amorphous SiO$_{2}$ surface at a coverage of 4.1 OH per nm², C atom (in a molecule with no bond to the surface; bonded to 2 O and C) of intact adsorbed tBuCOOH, adsorption density 0.69 nm⁻² | r2SCAN on r2SCAN+rVV10 geometries (remark: one small patch, and a learned potential made the glass; the surface is metastable, as it has a lower form) | ground-state QTAIM charge of C 1.57 e